Computed values

According to HSEsol, CsTlMgSe$_{2}$ [I-4m2] has a calculated band gap of 0.5 eV.
At the HSE06 level, Hg$_{4}$AsI$_{5}$ [Cmce] shows a calculated band gap of 1.8 eV.
At the r2SCAN+rVV10 level, Bi2Ge5S8 [Cm] shows a calculated band gap of 1.1 eV.
According to HSE06, Na$_{2}$Nb$_{3}$Tc$_{3}$Te$_{6}$ [Pm] has a calculated band gap of 0.3 eV.